When interstitial O in Ti3Os5Ge2 [R-3m] is calculated with DFT-r2SCAN, the binding energy for single-O insertion is 0.34 eV, the volume change on inserting one O atom is 10.1 Å³ and the Δμ$_{tot}$ of the cell upon incorporation of a single O atom is 0.00 μ_B.